Simulation summary

Q: What does SOGGA give for Heusler Co2MnGa (Fm-3m)?
A: The spin polarisation in the vicinity of the Fermi level is 52.91 % and the max. atomic spin moment ms is 2.698 μB.
As measured, it has an ordered moment of 3 μB (L21, for Mn).

Task: estimate the SOGGA11 result for F6RbRuTl (F-43m).
Answer: spin polarisation in the vicinity of the Fermi level -100 % and max. atomic spin moment ms 1.502 μB

Q: What does DFT (PBEsol) give for GaMo4Se4Te4 (F-43m) (+1.5% biaxial strain in the (001) plane, other dimensions held) (remark: doubtful: the smearing may have much effect on the result)?
A: The spin polarisation in the vicinity of the Fermi level is -6.96 % and the max. atomic spin moment ms is 0.166 μB.

Q: What does TM give for Br6Cs2KV (Fm-3m)?
A: The spin polarisation in the vicinity of the Fermi level is 100 % and the max. atomic spin moment ms is 1.879 μB.

Task: estimate the DFT (PBEsol) result for CoGdPb5 (P4/mmm) (+2% biaxial strain in the (001) plane, other dimensions held) (remark: doubtful).
Answer: spin polarisation in the vicinity of the Fermi level -33.71 %

Q: What does DFT (r2SCAN) give for Y2V2O7 (Fd-3m)?
A: The spin polarisation in the vicinity of the Fermi level is 100 % and the max. atomic spin moment ms is 1.059 μB.

Q: What does DFT (PBEsol) give for Ru3CoAgAl4 (Fmm2) (+1.2% biaxial strain in the (001) plane)?
A: The spin polarisation in the vicinity of the Fermi level is -31.71 %, the max. atomic spin moment ms is 1.577 μB, the E(ε) − E(0) is 2.354 meV atom⁻¹ and the ⟨σ∥⟩ (tension positive) is 2.254 GPa.

Q: What does MS-PBEl give for Fe5Sc4Zr (P4/mmm) (at 6 GPa) (remark: doubtful)?
A: The spin polarisation in the vicinity of the Fermi level is -55.95 %.

Q: What does DFT (PBEsol) give for WNi7 (Fm-3m) (+1.6% uniaxial strain along [111]) (remark: doubtful)?
A: The spin polarisation in the vicinity of the Fermi level is -8.12 % and the max. atomic spin moment ms is 0.154 μB.

Q: What does r2SCAN+rVV10 give for CoSe5Ta (Cmcm) (on the lattice of TaCoTe5)?
A: The spin polarisation in the vicinity of the Fermi level is -45.10 % and the max. atomic spin moment ms is 1.760 μB.

Q: What does DFT (PBEsol) give for CoNiAg2 (P-6m2)?
A: The spin polarisation in the vicinity of the Fermi level is -61.45 %, the VRH shear modulus G is 57.21 GPa, the E_VRH is 153.2 GPa, the elastic constant C11 is 263.1 GPa, the elastic constant C12 is 142.0 GPa and the elastic constant C13 is 92.89 GPa.

Task: estimate the r2SCAN-L result for Fe2NiPd3Pt2 (Pmm2).
Answer: spin polarisation in the vicinity of the Fermi level -48.66 % and max. atomic spin moment ms 3.051 μB

Task: estimate the DFT (PBEsol) result for Cr5Fe3 (Cmmm).
Answer: spin polarisation in the vicinity of the Fermi level 26.26 %, E_MAE (easy axis > 0) 0.024 meV atom⁻¹, uniaxial magnetocrystalline anisotropy constant Ku (positive for easy axis) 0.345 MJ/m³, μ_orb of the most magnetic element 0.034 μB, VRH shear modulus G 119.2 GPa and E_VRH 309.5 GPa

Q: What does DFT (PBEsol) give for Au5CoNi2 (I4/mmm) (on the lattice of Ir5CoNi2)?
A: The spin polarisation in the vicinity of the Fermi level is -65.35 %, the max. atomic spin moment ms is 1.512 μB, the E_MAE (easy axis > 0) is 0.018 meV atom⁻¹, the uniaxial magnetocrystalline anisotropy constant Ku (positive for easy axis) is 0.229 MJ/m³ and the μ_orb of the most magnetic element is 0.080 μB.

Task: estimate the DFT (PBEsol) result for AgErTe2 (P-42_1m) (at 4 GPa).
Answer: spin polarisation in the vicinity of the Fermi level -79.77 % and max. atomic spin moment ms 2.595 μB

Q: What does DFT (r2SCAN) give for cubic CuF6Zr?
A: The spin polarisation in the vicinity of the Fermi level is -100 % and the max. atomic spin moment ms is 0.816 μB.

Q: What does DFT (PBEsol) give for CeIn2Pt (Cmcm)?
A: The spin polarisation in the vicinity of the Fermi level is 75.01 % and the max. atomic spin moment ms is 0.483 μB.

Q: What does r2SCAN+D3(BJ) give for SmS2 (samarium disulfide) (P4/nmm) (remark: doubtful: differences from other cells or methods may come from unequal k-meshes, smearings or other settings)?
A: The spin polarisation in the vicinity of the Fermi level is 88.39 %.

Task: estimate the DFT (PBEsol) result for BiCoO (R-3m) (remark: doubtful).
Answer: spin polarisation in the vicinity of the Fermi level -30.16 %

Q: What does GW (G0W0@PBE) give for Fe (iron) (Fm-3m) (+1.5% uniaxial strain along [111], other dimensions held)?
A: The spin polarisation in the vicinity of the Fermi level is -3.74 %.

Q: What does DFT (r2SCAN) give for Eu4OSb2 (I4/mmm) (+2.4% biaxial strain in the (001) plane)?
A: The spin polarisation in the vicinity of the Fermi level is 98.64 % and the max. atomic spin moment ms is 6.579 μB.

Q: What does hybrid DFT (HSE06) give for CuLa2N3 (Immm) (+2.4% biaxial strain in the (100) plane, other dimensions held) (remark: doubtful)?
A: The spin polarisation in the vicinity of the Fermi level is -63.67 %.

Task: estimate the v2-sregTM result for Sr2VNbO6 (C2/m) (spins ferromagnetic) (remark: doubtful).
Answer: spin polarisation in the vicinity of the Fermi level 61.80 % and max. atomic spin moment ms 1.424 μB

Task: estimate the TM result for Mn6NiBi2 (P-62m) (-3% biaxial strain in the (10-10) plane) (remark: doubtful).
Answer: spin polarisation in the vicinity of the Fermi level 15.19 %